Simulation summary

PET-MAD-S 1.6 (machine-learned potential) run on rhombohedral Al₄B₃Sb₃As₄ (R3m) finished: volume = 21.1 Å³ per atom
PBEsol run on BaCaNH (P63mc), +2.4% uniaxial strain along [0001] finished: volume = 19.0 Å³ per atom
r2SCAN+rVV10 run on monoclinic TiSnSSe₃ (Cm) finished: formation energy from the elements = -0.86 eV atom⁻¹
PBEsol run on rhombohedral MgCu₄P₂ (R3̄m), +1% uniaxial strain along [11-20] finished: average DOS within approximately ±0.2 eV of the Fermi level = 0.152 states/eV per atom, energy relative to the unstrained structure = 0.335 meV atom⁻¹, axial stress under uniaxial loading (tensile positive) = 0.800 GPa
SCAN run on trigonal BaHfSb₂O₈ (P3̄m1) finished: median optical transition energy E_med = 8.613 eV
PBEsol run on rhombohedral Na₂ZnMnCl₆ (R3) finished: formation energy from the elements = -1.36 eV atom⁻¹
PBEsol run on orthorhombic Ag₅Ge (Amm2), on the lattice of Ag5Si finished: average DOS within approximately ±0.2 eV of the Fermi level = 0.324 states/eV per atom
r2SCAN run on orthorhombic Zr₈Zn₄InGa₃ (Immm), -3% biaxial strain in the (010) plane finished: average DOS within approximately ±0.4 eV of the Fermi level = 0.670 states/eV per atom, energy relative to the unstrained structure = 13.64 meV atom⁻¹, direction-averaged in-plane stress σ_ip (positive for tension) = -3.818 GPa